Calculated properties

a-GaZnO (Ga:Zn = 5:1), O atom (neighbours Ga at 1.84 Å (which has 4 O), Ga at 1.89 Å (4 O), Ga at 1.92 Å (4 O); 2.33 Å from the defect) at an O vacancy (charge +2; the missing O was bonded to 3 Ga; nearest metals Ga at 1.9 Å, Ga at 2.2 Å, Ga at 2.3 Å, Ga at 3.0 Å and Ga at 3.5 Å) / LAK ΔSCF on r²SCAN geometries (remark: not checked against measurements; a learned potential made the glass; without the cell's charged background, about 0.2 eV higher per unit of positive charge) / O 1s core-level shift (CLS) from the mean O binding energy in the pristine film 0.85 eV
gaseous MnH(CO)2, name: dicarbonylhydridomanganese / G0W0@ωB97X-D3(BJ)//ωB97X-D3(BJ) (remark: not checked against measurements; a ground state's spin is unsure) / binding energy of the occupied level numbered 1 from the HOMO, degenerate sets counted once 6.8 eV / binding energy of the occupied level numbered 2 from the HOMO, degenerate sets counted once 8.7 eV / binding energy of the occupied level numbered 3 from the HOMO, degenerate sets counted once 9.4 eV / binding energy of the occupied level numbered 4 from the HOMO, degenerate sets counted once 9.6 eV / binding energy of the occupied level numbered 5 from the HOMO, degenerate sets counted once 10.8 eV / binding energy of the occupied level numbered 6 from the HOMO, degenerate sets counted once 11.2 eV
SiO2 on (1-100) 4H-SiC, O atom (bonded to 2 Si at 1.64 Å with an angle of 137°; 3.6 Å from the defect's centre; 4.7 Å into the amorphous SiO2 from the other interface) at interstitial C (charge 0; 5.7 Å into the amorphous SiO2 from the interface) in a stack / HSE06 (remark: one small model of the interface) / ground-state IAO charge of O -0.91 e
transition state of the gas-phase protolysis Mo(CH2CHCH2)Cp(CO)2 + CH3CH(CH3)OH → Mo(CH3CH(CH3)O)Cp(CO)2 + CH3CHCH2, S = 0 pathway / ωB97X-D3(BJ) / length of the developing hydrogen–carbon bond 1.35 Å / forming-bond H-C Mayer BO 0.58
a-InGaO (In:Ga = 1:2), O atom (neighbours Ga at 1.78 Å (which has 4 O), In at 2.12 Å (6 O), In at 2.22 Å (6 O)), defect-free, melt-quenched sample 8, broadened by 1 eV, energy scale aligned to the experimental peak of ZnO / LAK with a full core hole on r²SCAN geometries (remark: not checked against measurements; a learned potential made the glass) / O K-edge XAS peak cross-section (1st of 4 peaks) 0.94 Mb / O K-edge XAS intensity at the top of peak 2 of 4 (as a cross section) 0.71 Mb / absolute height of the 3rd of 4 oxygen K-edge absorption peaks 0.60 Mb / σ_peak (O K-edge, peak 4 of 4) 0.36 Mb
m-zirconia, Y_Zr-V_O pair, defect charge +1, O site with CN = 3, host d(O–Zr) = 2.05–2.16 Å / r2SCAN / Bader effective charge of an individual O atom at a distance of 2.1 Å from the defect center -1.32 e / Bader effective charge of an individual O atom at a distance of 2.3 Å from the defect center -1.32 e / Bader effective charge of an individual O atom at a distance of 2.4 Å from the defect center -1.36 e / Bader effective charge of an individual O atom at a distance of 2.5 Å from the defect center -1.37 e / Bader effective charge of an individual O atom at a distance of 2.8 Å from the defect center -1.34 e / Bader effective charge of an individual Zr atom at a distance of 2.8 Å from the defect center 2.61 e
YAl3N4 in Cm, Ag on Al's site, an ordered alloy, on the 2a site with 4 N neighbours at a mean 1.96 Å / r2SCAN (remark: the spin is unsure) / unpaired electron count at charge +4 0.0 / unpaired electron count at charge +3 1 / unpaired electron count at charge 0 2 / unpaired electron count at charge -1 1 / unpaired electron count at charge -2 0.0 / μ_Ag in the PAW sphere at defect charge state q = +3 0.01 μ_B
reaction Pt(CH3)3(Cp)* → Pt(CH3)3* + (Cp)* on Si-terminated PtSi(011) (axes b < a < c) precovered with 3.8 N(CH3)2 per nm², in-plane cell area 1.58 nm² / harmonic transition-state theory on rev-vdW-DF2 (remark: this method missed its lab check on clean surfaces' barriers; DFT didn't follow the whole path; may be too fast, as any rise to the separated fragments isn't counted) / decadic logarithm of the forward rate coefficient in s⁻¹ at 200 °C -0.3 / decadic logarithm of the forward rate coefficient in s⁻¹ at 300 °C 1.9 / decadic logarithm of the forward rate coefficient in s⁻¹ at 400 °C 3.4 / log10 of the reactive sticking coefficient at 300 °C, neglecting site blocking by the layer -12.2
LaLuO3 perovskite, (111) film at 0% biaxial strain, space group Pnma, pseudocubic axes a ≤ b ≤ c, single domain at 0 K and fixed strain / PBEsol (remark: not checked against measurements) / smallest principal value of the zero-frequency dielectric tensor 26.4 / principal static dielectric constant ε2 (ε1 ≤ ε2 ≤ ε3) 29.6 / maximum principal static relative permittivity 37.6
cluster of 5 Sb atoms on a single layer of 1T-HfS2, minimum-energy surface-parallel geometry / r²SCAN+rVV10 / closest Sb···Sb contact within the cluster 2.68 Å / shortest bond length to surface S 3.31 Å / qB(cluster) 0.25 e / μ_spin(cluster), Hirshfeld 0.8 μ_B / cluster adhesion energy referenced to the unrelaxed gas-phase cluster in its supported shape (positive means bound) 0.84 eV
amorphous In-Ga-Zn oxide (In:Ga:Zn = 1:2:1), O atom (bonded to 1 In, 1 Ga and 1 Zn; 3.63 Å from the defect) at an O vacancy with one H 3.9 Å away (charge -1; as H on metal; the missing O was bonded to 1 In and 2 Ga; the metals nearest to the vacant site are In at 1.4 Å, Ga at 1.7 Å, Zn at 2.2 Å, Ga at 2.8 Å and Zn at 3.6 Å) / HSE06 on r²SCAN geometries (remark: such values missed their lab check; a learned potential made the glass; metals trap two of the electrons, and in HSE06 such forms are almost never as stable as charge +1) / electric quadrupole coupling constant C_Q of the O-17 nucleus 5.35 MHz
bare rutile TiO2(110), recoil ejection of O from the surface, outermost O atom held by 2 O-Ti bonds to the surface, recoil direction 50° from the outward normal with random open azimuth, 1.15 nm² cell, 0 K / r²SCAN molecular dynamics (remark: not checked against measurements) / outward kinetic energy of escaped oxygen (estimated, 11.1 eV recoil) 0.14 eV / outward kinetic energy of escaped oxygen (estimated, 13.25 eV recoil) 1.00 eV / outward kinetic energy of escaped oxygen (estimated, 18.27 eV recoil) 3.08 eV